DFT results

With DFT-PBEsol, we obtain for AgInCuSn intermetallic in Pm (pressurized to 1.5 GPa) a longest distance from Ag to its first shell of neighbours of 3.322 Å and a change in volume of -1.988 %.

Calculations on monoclinic AgSbS₂ in C2/c (-0.75% [001] uniaxial strain) with DFT-r2SCAN yield a longest distance from Ag to its first shell of neighbours of 2.630 Å and a mean transverse strain of 0.282 %.